Computed values

1. AsSb (space group Fm-3m): r2SCAN+D3(BJ) density 6.825 g/cm³, mean distance to the nearest neighbour 2.882 Å, lattice constant a 5.763 Å, shortest distance from Sb to another atom 2.882 Å [measured: AsSb (allemontite, R-3m): density = 6 g/cm³]
2. tetragonal CsNa₂AsSe₄ (space group I4̄2m): PBEsol density 3.767 g/cm³, mean distance to the nearest neighbour 2.640 Å, lattice constant a 7.538 Å, lattice constant c 8.838 Å, mean distance from the As site to its 4 nearest neighbours 2.334 Å
3. orthorhombic HfVW₂N₂ (space group Amm2): PBEsol density 13.95 g/cm³, mean distance to the nearest neighbour 2.008 Å, lattice constant a 2.969 Å, lattice constant b 7.062 Å, lattice constant c 7.099 Å, mean distance from the W site to its 3 nearest neighbours 2.092 Å
4. orthorhombic Ag₄InSn₂Sb (space group Pmm2): PBEsol density 8.792 g/cm³, mean distance to the nearest neighbour 2.827 Å, lattice constant a 3.717 Å, lattice constant b 4.405 Å, lattice constant c 10.45 Å, mean distance from the Ag site to its 9 nearest neighbours 2.924 Å
5. hexagonal PrPtPdGa (space group P6₃mc): PBEsol density 11.22 g/cm³, mean distance to the nearest neighbour 2.706 Å, lattice constant a 4.368 Å, lattice constant c 9.178 Å, mean distance from the Ga site to its 6 nearest neighbours 2.623 Å
6. B2Sc3N4P (space group I-4m2): r2SCAN density 3.346 g/cm³, mean distance to the nearest neighbour 1.951 Å, lattice constant a 3.198 Å, lattice constant c 23.63 Å, mean distance from the Sc site to its 4 nearest neighbours 2.073 Å
7. monoclinic PtZrTiSe₆ (space group Cm): r2SCAN+rVV10 density 6.412 g/cm³, mean distance to the nearest neighbour 2.529 Å, lattice constant a 18.44 Å, lattice constant b 3.691 Å, lattice constant c 6.150 Å, β of the conventional cell 90.70 °
8. tetragonal gallium antimonide (GaSb) (space group I4̄m2): PBEsol density 6.966 g/cm³, mean distance to the nearest neighbour 2.827 Å, lattice constant a 5.440 Å, lattice constant c 3.085 Å, shortest distance from Ga to another atom 2.827 Å [measured: GaSb (zincblende, F-43m): density = 5.613 g/cm³]
9. monoclinic NbWGaC (space group Pm): r2SCAN density 10.84 g/cm³, mean distance to the nearest neighbour 2.289 Å, lattice constant a 5.329 Å, lattice constant b 3.083 Å, lattice constant c 6.916 Å, β of the conventional cell 104.8 °
10. Fe3SnSe2 (space group P63/mmc): rVV10 density 6.366 g/cm³, mean distance to the nearest neighbour 2.478 Å, lattice constant a 4.231 Å, lattice constant c 14.94 Å, mean distance from the Se site to its 4 nearest neighbours 2.618 Å
11. NaCl-type uranium monobismuthide: PBEsol density 12.19 g/cm³, mean distance to the nearest neighbour 3.122 Å, lattice constant a 6.244 Å, mean distance from the Bi site to its 6 nearest neighbours 3.122 Å [measured: density = 11.52 g/cm³ (sodium chloride structure), a = 6.363 Å (NaCl type)]
12. FeGe4S2Te3 (space group Cm): PBEsol density 6.024 g/cm³, mean distance to the nearest neighbour 2.626 Å, lattice constant a 7.025 Å, lattice constant b 3.891 Å, lattice constant c 16.25 Å, β of the conventional cell 100.0 °
13. rhombohedral RbCd₄P₂Bi (space group R3̄m): r2SCAN density 5.925 g/cm³, mean distance to the nearest neighbour 2.764 Å, lattice constant a 4.500 Å, lattice constant c 38.65 Å, mean distance from the Bi site to its 6 nearest neighbours 2.977 Å
14. monoclinic ordered In₀.₇₅Al₀.₂₅Sb (space group Pc): HSE06 density 5.323 g/cm³, mean distance to the nearest neighbour 2.748 Å, lattice constant a 7.893 Å, lattice constant b 9.119 Å, lattice constant c 7.891 Å, β of the conventional cell 109.4 °
15. C10H14O4Ni (space group P-1): r2SCAN+rVV10 density 1.711 g/cm³, mean distance to the nearest neighbour 1.168 Å, lattice constant a 4.933 Å, lattice constant b 7.078 Å, lattice constant c 7.886 Å, mean distance from the Ni site to its 4 nearest neighbours 1.838 Å
16. orthorhombic Cd₃MgS₃Se (space group Amm2): PBEsol density 4.439 g/cm³, mean distance to the nearest neighbour 2.514 Å, lattice constant a 4.145 Å, lattice constant b 8.285 Å, lattice constant c 11.69 Å, mean distance from the Mg site to its 4 nearest neighbours 2.484 Å
17. monoclinic AgCdGaTe₃ (space group Cc): HSE06 density 5.750 g/cm³, mean distance to the nearest neighbour 2.679 Å, lattice constant a 7.861 Å, lattice constant b 13.47 Å, lattice constant c 7.861 Å, β of the conventional cell 110.9 °
18. WNb2MoAs4 (space group Pmm2): r2SCAN density 9.422 g/cm³, mean distance to the nearest neighbour 2.582 Å, lattice constant a 3.388 Å, lattice constant b 3.389 Å, lattice constant c 11.75 Å, mean distance from the W site to its 6 nearest neighbours 2.577 Å
19. orthorhombic LaAg₄In (space group Cmmm): r2SCAN density 8.639 g/cm³, mean distance to the nearest neighbour 2.910 Å, lattice constant a 5.648 Å, lattice constant b 9.874 Å, lattice constant c 4.723 Å, mean distance from the Ag site to its first shell of neighbours 2.984 Å
20. trigonal Ta₃Co₂Mo₄ (space group P3̄m1): r2SCAN density 12.43 g/cm³, mean distance to the nearest neighbour 2.668 Å, lattice constant a 4.465 Å, lattice constant c 8.080 Å, mean distance from the Co site to its 14 nearest neighbours 2.899 Å
21. orthorhombic BaFePdP₂ (space group F222): PBEsol density 6.312 g/cm³, mean distance to the nearest neighbour 2.521 Å, lattice constant a 5.586 Å, lattice constant b 5.592 Å, lattice constant c 12.18 Å, mean distance from the Pd site to its 4 nearest neighbours 2.316 Å
22. trigonal BaPtTeS₆ (space group P3̄1c): r2SCAN density 4.536 g/cm³, mean distance to the nearest neighbour 2.471 Å, lattice constant a 6.292 Å, lattice constant c 13.93 Å
23. rhombohedral Hf₃PtS₄Te₄ (space group R3m): r2SCAN density 7.037 g/cm³, mean distance to the nearest neighbour 2.571 Å, lattice constant a 7.698 Å, lattice constant c 18.89 Å, mean distance from the Hf site to its 3 nearest neighbours 2.489 Å
24. rhombohedral tin ditelluride (SnTe₂) (space group R3̄m): r2SCAN+rVV10 density 6.591 g/cm³, mean distance to the nearest neighbour 2.983 Å, lattice constant a 4.214 Å, lattice constant c 36.76 Å, shortest distance from Sn to another atom 2.977 Å
25. orthorhombic SiH₂ClI (space group Pna2₁): HSE06+D3 density 2.429 g/cm³, mean distance to the nearest neighbour 1.780 Å, lattice constant a 9.258 Å, lattice constant b 4.589 Å, lattice constant c 24.78 Å, mean distance from the Si site to its 2 nearest neighbours 1.472 Å
26. monoclinic Hg₅ZnS₂Te₄ (space group Cm): r2SCAN density 7.345 g/cm³, mean distance to the nearest neighbour 2.619 Å, lattice constant a 22.92 Å, lattice constant b 4.452 Å, lattice constant c 7.720 Å, β of the conventional cell 109.4 °
27. tetragonal BaLuCuAlO₅ (space group P4mm): r2SCAN density 7.248 g/cm³, mean distance to the nearest neighbour 2.014 Å, lattice constant a 3.770 Å, lattice constant c 7.782 Å, mean distance from the Al site to its 5 nearest neighbours 1.908 Å
28. Pb8SSe7 (space group P-6m2): HSE06 density 6.549 g/cm³, mean distance to the nearest neighbour 2.981 Å, lattice constant a 5.163 Å, lattice constant c 24.63 Å, mean distance from the Pb site to its 4 nearest neighbours 3.000 Å
29. tetragonal Mo₆AlSi (space group P4/mmm): r2SCAN density 8.652 g/cm³, mean distance to the nearest neighbour 2.728 Å, lattice constant a 3.857 Å, lattice constant c 8.136 Å, mean distance from the Mo site to its 12 nearest neighbours 2.778 Å
30. BaAs3 (space group P21/c): r2SCAN density 5.146 g/cm³, mean distance to the nearest neighbour 2.679 Å, lattice constant a 6.755 Å, lattice constant b 8.074 Å, lattice constant c 8.858 Å, β of the conventional cell 104.6 °
31. orthorhombic Mo₂Ir₃Au₃ (space group Pmmn): r2SCAN density 17.92 g/cm³, mean distance to the nearest neighbour 2.694 Å, lattice constant a 3.951 Å, lattice constant b 7.981 Å, lattice constant c 7.991 Å, mean distance from the Ir site to its 12 nearest neighbours 2.763 Å
32. hexagonal CsTaF₃ (space group P6₃/mmc): r2SCAN density 6.601 g/cm³, mean distance to the nearest neighbour 2.421 Å, lattice constant a 6.705 Å, lattice constant c 4.792 Å, mean distance from the F site to its 2 nearest neighbours 2.252 Å